Simulation summary

Within PBEsol, Ti (Fm-3m) is found to have a DOS within ~0.4 eV of EF of 1.628 states/eV per atom.

Within PBE, V_S⁰ (next to 3 W) in trigonal WSnS₂Se₂ (P3m1, no. 156) (24-atom supercell, elemental reference states) (remark: doubtful: it includes the strain energy of another functional's geometry) is found to have a formation energy of 3.8 eV.

A (110)-oriented surface of orthorhombic Fe₂CoAu (Pmmm, no. 47) (6.5 Å thick film) was studied in LDA (remark: doubtful), where its spin polarization near the Fermi level equals -65.14 %.

Within PBE, Ti_Ir⁰ (site 2 of 2) in cubic Ti₆Ir₇Al₁₆ (Fm3̄m, no. 225) (supercell size: 29 atoms) is found to have a DOS within ~0.4 eV of EF of 0.594 states/eV per atom.

Within PBE, a (010) film of WGeSi (thickness ≈ 8 Å, indexed as {001} in the underlying tetragonal cell) is found to have a workfunction of 4.4 eV.

Within PBE, a (001)-oriented surface of tetragonal iridium oxide (IrO₂) (P4₂/mnm, no. 136) (6.3 Å thick film) is found to have a specific surface energy of 2.3 J m-2.

The (100) surface of AuIn4 (C2/m) (6.0 Å film) was studied in rSCAN (remark: doubtful: it includes the strain energy of another functional's geometry), where its specific surface energy equals 0.4 J m-2.

tetragonal MgZnNi₄O₈ (I4̄, no. 82) was studied in LDA (remark: doubtful), where its volume equals 9 Å³ per atom.

A sheet of Bi2Te3-type In2Te3 (R-3m) (3 layers) was studied in PBE+D4, where its workfunction equals 5.2 eV.

Sn_In (site 3 of 4) in trigonal In₂AlP₂Sb (P3m1, no. 156) (1 out of 12) was studied in PBE+D3(BJ) (remark: doubtful), where its total spin magnetic moment of the cell equals 0.075 μ_B and its highest spin moment of any atom equals 0.009 μ_B.

A sheet of Sb4SeTe5 (P2/m) (2 layers) was studied in PBE+D3(BJ), where its E_vac − E_VBM equals 4.7 eV.

Within PBE, CdMnSe2 (R3m) is found to have a volume of 28 Å³ per atom.

Within PBE, rhombohedral AgLiCl₂ (R3̄m, no. 166) (remark: doubtful: it includes the strain energy of another functional's geometry) is found to have a formation energy per atom of -1.1 eV per atom.

Within PBE, a (112̄0)-oriented surface of trigonal GeSi₂ (P3m1, no. 156) (H-terminated 5.8 Å slab) is found to have a conduction band minimum below the vacuum level of 3.3 eV.

Within SevenNet-l3i5 (machine-learned potential), inverse perovskite Ba₃PbO (Pm3̄m, no. 221) is found to have a formation energy per atom of -1.4 eV per atom.

Within r2SCAN+rVV10, a sheet of Sb2SeTe2 (R3m) (1 layer) (remark: doubtful) is found to have a conduction band minimum below the vacuum level of 4.0 eV.